First-principles data

With r2SCAN, we obtain for rhombohedral SnPbCSe (space group R3m) (P = 2 GPa) a lattice parameter a of 3.823 Å, a c-axis lattice parameter of 24.71 Å, a density of 6.642 g/cc, a mean nearest-neighbour (NN) spacing of 2.292 Å and a first-shell ⟨d⟩ at the Sn site of 2.042 Å.